{"compound": "cubic Au", "space_group": "Fm-3m", "system": "under [111] uniaxial tensile stress", "method": "r2SCAN meta-GGA", "remark": "past the first instability in r2SCAN", "relative change in volume ΔV/V0 under 7.5% tensile strain [%]": 2.3, "relative change in volume ΔV/V0 under 10% tensile strain [%]": 3.4, "relative change in volume ΔV/V0 under 12.5% tensile strain [%]": 4.7, "relative change in volume ΔV/V0 under 15% tensile strain [%]": 6.0, "relative change in volume ΔV/V0 under 16.7% tensile strain [%]": 7.1, "relative change in volume ΔV/V0 under 17.5% tensile strain [%]": 7.5}
{"compound": "cubic Ir", "space_group": "Fm-3m", "system": "pure shear stress on the (110) plane in the [1-10] direction", "method": "r2SCAN meta-GGA", "remark": "past the first instability in r2SCAN", "relative volume change at 31.5% shear strain [%]": 3.9}
{"compound": "cubic Ta", "space_group": "Im-3m", "system": "uniaxial tension along [111] superimposed on a constant hydrostatic pressure of 8 GPa, other stress components relaxed, stress and strain relative to the hydrostatic state", "method": "r2SCAN meta-GGA", "relative change in volume ΔV/V0 under 1% tensile strain [%]": 0.3, "relative change in volume ΔV/V0 under 2.5% tensile strain [%]": 0.9, "relative change in volume ΔV/V0 under 5% tensile strain [%]": 1.7, "relative change in volume ΔV/V0 under 7.5% tensile strain [%]": 2.3, "relative change in volume ΔV/V0 under 8.8% tensile strain [%]": 2.4, "relative change in volume ΔV/V0 under 10% tensile strain [%]": 2.5}
{"compound": "cubic W", "space_group": "Im-3m", "system": "under [110] uniaxial tensile stress", "method": "r2SCAN meta-GGA", "remark": "past the first instability in r2SCAN", "relative change in volume ΔV/V0 under 22.5% tensile strain [%]": 13.0, "relative change in volume ΔV/V0 under 25% tensile strain [%]": 14.7, "relative change in volume ΔV/V0 under 27.5% tensile strain [%]": 16.3, "relative change in volume ΔV/V0 under 30% tensile strain [%]": 18.1, "relative change in volume ΔV/V0 under 32.5% tensile strain [%]": 19.8, "relative change in volume ΔV/V0 under 35% tensile strain [%]": 21.6}
{"compound": "cubic Nb", "space_group": "Im-3m", "system": "under [100] uniaxial tensile stress", "method": "r2SCAN meta-GGA", "remark": "past the first instability in r2SCAN", "relative change in volume ΔV/V0 under 20% tensile strain [%]": 6.3}
{"compound": "cubic cobalt silicide (CoSi2)", "space_group": "Fm-3m", "system": "C1 (fluorite) structure, fully relaxed tensile deformation in the [110] direction", "method": "r2SCAN meta-GGA", "relative change in volume ΔV/V0 under 1% tensile strain [%]": 0.4, "relative change in volume ΔV/V0 under 2.5% tensile strain [%]": 1.1, "relative change in volume ΔV/V0 under 5% tensile strain [%]": 2.4, "relative change in volume ΔV/V0 under 7.5% tensile strain [%]": 3.9, "relative change in volume ΔV/V0 under 10% tensile strain [%]": 5.5, "relative change in volume ΔV/V0 under 12.5% tensile strain [%]": 7.1}
{"compound": "cubic intermetallic PtAl2", "space_group": "Fm-3m", "system": "C1 (fluorite) structure, fully relaxed tensile deformation in the [110] direction", "method": "r2SCAN meta-GGA", "remark": "past the first instability in r2SCAN", "relative change in volume ΔV/V0 under 20% tensile strain [%]": 11.2, "relative change in volume ΔV/V0 under 21.2% tensile strain [%]": 11.6, "relative change in volume ΔV/V0 under 21.9% tensile strain [%]": 11.9}
{"compound": "hexagonal Si3N4", "space_group": "P63/m", "system": "β-Si3N4 structure, (11-20)[0001] shear, other stress components relaxed", "method": "r2SCAN meta-GGA", "relative volume change at 21% shear strain [%]": -1.5, "relative volume change at 24.5% shear strain [%]": -2.1, "relative volume change at 26.2% shear strain [%]": -2.4, "relative volume change at 28% shear strain [%]": -2.8}